r2SCAN+SOC gives the rhombohedral BaBiO3(10-10) surface in #148 (thickness t = 3.6 Å) an ionization energy of 5.28 eV.